Relaxed structures from a DFT study of the gas-phase ligand exchange WO2Cl2 + Al(N(CH3)2)3 → WO2(N(CH3)2)Cl + Al(N(CH3)2)2Cl

They can include metastable forms and fragments. Learned potentials proposed many of the starting structures.

The products' complex (1 Al, 6 C, 2 Cl, 18 H, 3 N, 2 O and 1 W atoms, singlet), relaxed in ωB97X-D3(BJ):
33
pbc="F F F"
W 0.044 -0.802 0.918
Cl 0.896 -0.162 3.012
Cl 2.243 1.327 -2.517
O 0.542 -0.96 -0.836
O -1.627 -0.671 1.05
Al 0.484 0.709 -1.497
C -2.267 0.316 -2.165
H -2.077 -0.615 -1.61
H -2.67 0.031 -3.157
H -3.072 0.862 -1.632
N -1.058 1.102 -2.29
C -1.248 2.296 -3.087
H -1.612 2.055 -4.106
H -1.987 2.988 -2.633
H -0.299 2.844 -3.201
C 1.804 -3.057 1.32
H 2.353 -2.449 0.585
H 1.843 -4.107 0.986
H 2.307 -2.97 2.3
N 0.422 -2.613 1.416
C -0.402 -3.418 2.305
H -1.448 -3.091 2.254
H -0.34 -4.48 2.014
H -0.048 -3.314 3.347
C 1.958 1.682 0.737
H 2.228 2.592 0.179
H 2.685 0.903 0.465
H 2.036 1.878 1.815
N 0.591 1.258 0.378
C -0.383 2.267 0.829
H -1.386 2.009 0.464
H -0.402 2.329 1.93
H -0.11 3.257 0.426

The reactants' complex (1 Al, 6 C, 2 Cl, 18 H, 3 N, 2 O and 1 W atoms, singlet), relaxed in ωB97X-D3(BJ):
33
pbc="F F F"
W -2.208 -0.532 1.739
Cl -4.102 0.433 2.584
Cl -3.515 -2.332 1.064
O -1.467 1.002 1.186
O -1.312 -1.076 3.049
Al 0.029 0.533 0.22
C -1.578 -1.294 -1.144
H -0.818 -1.308 -1.939
H -2.203 -2.196 -1.217
H -2.21 -0.41 -1.309
N -0.919 -1.228 0.179
C -0.188 -2.479 0.432
H -0.881 -3.335 0.46
H 0.346 -2.421 1.387
H 0.548 -2.641 -0.372
C -1.108 2.18 -1.836
H -1.684 1.697 -2.656
H -1.811 2.402 -1.018
H -0.746 3.15 -2.232
N -0.021 1.351 -1.369
C 0.928 1.038 -2.415
H 1.734 0.389 -2.034
H 1.407 1.948 -2.83
H 0.452 0.51 -3.269
C 1.928 -0.286 2.259
H 2.263 0.386 3.074
H 1.06 -0.837 2.645
H 2.746 -1.015 2.087
N 1.599 0.457 1.061
C 2.703 1.301 0.64
H 3.017 1.993 1.447
H 3.595 0.706 0.357
H 2.418 1.915 -0.227

An intermediate (1 Al, 6 C, 2 Cl, 18 H, 3 N, 2 O and 1 W atoms, singlet), relaxed in ωB97X-D3(BJ):
33
pbc="F F F"
W 0.39 1.497 -2.726
Cl -1.706 0.157 -1.972
Cl -1.149 2.3 -4.232
O 1.413 2.85 -2.663
O 1.299 0.268 -3.442
Al -0.477 -0.366 -0.154
C 2.057 1.036 -0.26
H 2.62 1.943 -0.525
H 2.118 0.873 0.828
H 2.506 0.174 -0.766
N 0.639 1.175 -0.658
C 0.053 2.377 -0.008
H 0.033 2.244 1.082
H -0.989 2.517 -0.337
H 0.64 3.272 -0.266
C 0.038 -3.007 0.654
H 0.895 -3.356 1.264
H -0.767 -2.708 1.341
H -0.326 -3.879 0.075
N 0.411 -1.906 -0.218
C 1.405 -2.31 -1.191
H 1.616 -1.51 -1.913
H 1.065 -3.185 -1.78
H 2.362 -2.596 -0.71
C -2.696 0.673 1.396
H -2.598 1.678 1.859
H -3.134 0.809 0.396
H -3.431 0.111 2.004
N -1.428 -0.018 1.317
C -0.84 -0.232 2.624
H -0.664 0.722 3.166
H -1.486 -0.854 3.276
H 0.131 -0.748 2.54
